DFT results

With HSE06 on r²SCAN+rVV10 geometries, we obtain for wurtzite Al0.67Sc0.33N with Ca on 4.17% of the cation sites and Ti on 4.17% of the cation sites (stress-free, one quasi-random Al28Sc16Ti2Ca2N48 cell, uniform polarization reversal through the layered hexagonal structure) a calculated bandgap (at the transition state) of 2.48 eV.
With r²SCAN, we obtain for an O atom (neighbours Zn at 1.91 Å (which has 3 O), Zn at 1.94 Å (4 O), Zn at 2.01 Å (4 O), Zn at 2.14 Å (4 O); 3.49 Å from the defect) at an O vacancy holding one H (charge 0; as H on metal; the missing O was bonded to 2 In and 2 Zn; nearest metals In at 2.0 Å, Zn at 2.1 Å, In at 2.2 Å, Zn at 2.2 Å and Zn at 3.5 Å) in a-In–Ga–Zn–O with cation ratio In:Ga:Zn = 1:1:2 (remark: a learned potential made the glass; this form is never the stable one in HSE06) a s-orbital spin population in the atom's PAW sphere of 0.003 electrons and a l = 1 projected spin population in the atom's PAW augmentation sphere of 0.036 electrons.